Calculated properties

According to rev-vdW-DF2, gaseous C12H36AsClN2Si4 (SMILES C[Si](C)(C)N([As](Cl)N([Si](C)(C)C)[Si](C)(C)C)[Si](C)(C)C) (from the crystal with space group Pbca, 8 formula units per primitive cell) has a total dipole moment of 2.48 D, an average As-Cl bond distance of 2.297 angstrom, an average As-N bond distance of 1.886 angstrom, an average Si-N bond distance of 1.780 angstrom and an average Si-C bond distance of 1.883 angstrom.
According to dielectric-dependent r²SCAN hybrid on r²SCAN geometries, the O vacancy at the threading edge (a-type) dislocation in hexagonal ZnO [#186] (Burgers vector 1/3⟨11-20⟩, line along [0001], glide plane (1-100), core structure: 8 ring, one defect per 10.4 Å of line) (remark: the same calculation in r2SCAN missed its lab check in Si) has a defect–dislocation binding energy for q = +2, positive for attraction of 2.04 eV.